{"formula": "In2AsP", "sg": "P3m1, #156", "xc": "PET-OMAD-S+D3(BJ) (machine-learned potential)", "highest zone-centre vibration of the computed cell [cm⁻¹]": 330.9}
{"formula": "WSSe", "sg": "Cm, #8", "xc": "r²SCAN+D3(BJ)", "mean spacing of the layers [Å]": 6.400}